When Pb6S3SeTe2 (P2/m, #10) (+1.5% equibiaxial strain in (001)) is calculated with PBE, the lattice constant a is 7.760 Å, the b-axis length is 4.478 Å, the c lattice constant is 10.64 Å, the D_calc is 7.518 g/cm³, the average nearest-neighbor distance is 3.084 Å and the minimum distance from S to its nearest neighbors is 3.006 Å.
When Al3P2As (P3m1, #156) (+1.5% [0001] uniaxial strain) is calculated with LDA, the strain-induced change in total energy is 2.134 meV/atom and the uniaxial stress (tension positive) is 2.201 GPa.
We ran PET-OMAD-S (machine-learned potential) on Rh3AgB4 (Pmm2) (+1.5% uniaxial strain along [001], other dimensions held) (remark: doubtful: it relaxed to a cell whose proportions differ from the given one's by over 8%) and found that its strain-induced change in total energy is 2.766 meV/atom and its uniaxial stress (tension positive) is 5.449 GPa.
We ran PBEsol on ordered CdS0.5Se0.5 (P3m1, #156) (-1% equibiaxial strain in (0001)) and found that its harmonic mean of the directional hole effective masses is 0.215 m_e, its strain-induced change in total energy is 1.549 meV/atom and its average in-plane stress (tensile positive) is -0.911 GPa.
When ordered HgS0.5Te0.5 (P3m1, #156) is calculated with PET-OMat-S+D3(BJ) (machine-learned potential), the cell volume per atom is 30.5 A^3/atom.
When RbGaCuAs2 (P-4m2, #115) (pressurized to 4 GPa) is calculated with PBE, the cell volume per atom is 24.9 A^3/atom.
We ran LDA on BePbF4 (Pnma, #62) (pressurized to 1 GPa) and found that its electron effective mass m* is 0.77 m_e.
We ran LDA on RuBr3 (P63/mcm) (+1.2% biaxial strain in the (0001) plane) and found that its electronic density of states near the Fermi level (within about 0.2 eV) is 0.664 states/eV per atom, its strain-induced change in total energy is 1.263 meV/atom and its average in-plane stress (tensile positive) is 0.708 GPa.
We ran MACE-MPA-0 (machine-learned potential) on LuV (R-3m) (remark: not the ground state) and found that its formation energy from the elements is 0.60 eV atom⁻¹.
We ran r2SCAN on InGaS3 (C2/m, #12) and found that its cell volume per atom is 21.8 A^3/atom.
We ran PET-MAD-S 1.6 (machine-learned potential) on Ta2WGe6 (C222, #21) and found that its compression modulus is 151 GPa.
We ran PBE on hexagonal ferrous selenide and found that its net magnetic moment μ is 1.20 μB per atom.
When CuAlSn2O6 (R3, #146) is calculated with PBE+U (remark: doubtful), the electronic density of states near the Fermi level (within about 0.2 eV) is 0.056 states/eV per atom.
We ran LDA on InGa2P3 (P6_3mc, #186) and found that its theoretical band gap E_g is 0.82 eV.
When YLuO3 (R32, #155) (+2% equibiaxial strain in (11-20)) is calculated with SCAN (remark: doubtful), the harmonic mean of the directional hole effective masses is 2.905 m_e.
When ordered CsSnCl1.5Br1.5 (P4mm, #99) (-0.8% equibiaxial strain in (110)) is calculated with PBEsol, the cell volume per atom is 36.0 A^3/atom.
We ran revTPSS on TiZrCN (P4/mmm, #123) (-1.5% [100] uniaxial strain) and found that its cell volume per atom is 11.2 A^3/atom.
When SnGe2O6 (C222, #21) is calculated with r2SCAN, the cell volume per atom is 18.4 A^3/atom.
We ran PBEsol on Cs2AuTlI6 (P4/mmm, #123) (pressurized to 4 GPa) and found that its cell volume per atom is 36.5 A^3/atom.
When a sheet of WTeSe is calculated with HSE06, the theoretical band gap E_g is 1.69 eV.
We ran PBEsol on Pb4C3Ge (Amm2, #38) and found that its electronic density of states near the Fermi level (within about 0.2 eV) is 0.195 states/eV per atom.
We ran LDA on AlInMnNi (P4/mmm, #123) (+2% equibiaxial strain in (001)) and found that its theoretical band gap E_g is 0.00 eV.
We ran r2SCAN on TlRbH2 (P4/mmm, #123) and found that its elastic constant C13 is 1.72 GPa, its elastic constant C33 is 65.06 GPa, its elastic constant C44 is 3.61 GPa, its polycrystalline Poisson's ratio ν (Hill average) is 0.296, its longitudinal wave speed c_L in a polycrystal is 2.436 km/s and its speed of sound (shear waves, polycrystal) is 1.312 km/s.
We ran PBEsol on LaSrBi (Imm2) and found that its D_calc is 6.884 g/cm³, its average nearest-neighbor distance is 3.366 Å, its lattice constant a is 4.785 Å, its b-axis length is 4.895 Å, its c lattice constant is 17.94 Å and its d_avg (La site to first-shell neighbours) is 3.442 Å.